Computed values

We ran r2SCAN+rVV10 on a surface Co atom (bonded to 9 Co, and to W of the adsorbate; 0.1 Å above the adsorbate-free surface's top heavy atom) beside reacted W(CO)6 (split into C5O5W (on Co) and CO (on Co)) on bare Co(0001) slab (adsorbed at a surface density of 1.19 × 10¹⁴ per cm²) (remark: other products may be lower) and found that its shortest bond length Co-Co is 2.43 Å, its longest bond length Co-Co is 2.50 Å and its bond length Co-W (to the adsorbate) is 2.90 Å.